Computed values

Crystal & Symmetry & Case & Method & Remark & Result & experimental value \\
\hline
Sc12ZrAl3 & P-6m2 & - & DFT-r2SCAN & - & shear modulus μ 38 GPa; modulus of elasticity 95 GPa & - \\
Mg3V2O8 (magnesium orthovanadate) & C2/m & - & DFT-HSE06 & - & theoretical Eg (direct) 4.86 eV & Mg3V2O8 (Cmce): optical gap = 3.85 eV (fundamental absorption boundary, optical absorption) \\
In3PTe3 & Pmn21 & - & DFT-r2SCAN & - & ρ 5.37 g/cm3; E_hull (compound itself excluded from the hull) 19 meV per atom; cohesive energy per atom 2.90 eV/atom & - \\
C3H4O2N2 & C2/c & - & DFT-HSE06 & - & theoretical Eg (direct) 5.56 eV & - \\
LaCuSe2 & P21/c & - & DFT-HSE06 & - & theoretical Eg (direct) 1.72 eV; theoretical band gap including spin-orbit coupling 1.65 eV & - \\
NaIn3As2Se2 & P-4m2 & neutral Se vacancy & r²SCAN+rVV10 & - & M_tot(with vacancy) − M_tot(pristine) 0.00 Bohr magnetons & - \\
Li4PdCrO6 & C2 & - & r²SCAN+rVV10 & the magnetic order is undecided & magnetic moment 0.17 μB/atom & - \\
In2SbTe & P4/mmm & - & r²SCAN+rVV10 & - & crystal elongation from the Wulff construction 1.02; Wulff shape flatness 1; area-weighted mean surface energy from the Wulff construction 0.45 J m⁻²; ΔEf (5 nm particle) -0.142 eV/atom; equilibrium morphology sphericity 0.87; area fraction of {001} facets in the Wulff shape 24.6 % & - \\
Ca2MoN3 & C2/c & - & DFT-r2SCAN & - & magnetic moment 0.00 μB/atom & - \\
InZr7N8 & Fm-3m & - & DFT-r2SCAN & - & magnetic moment 0.00 μB/atom & - \\
Hf2Zr3N4 & C2/m & (40-1) surface plane & DFT-r2SCAN & - & workfunction 2.81 eV & - \\
ZnSiF6 & R-3 & - & r²SCAN+rVV10 & - & average volume per atom 10.6 Å³/atom & - \\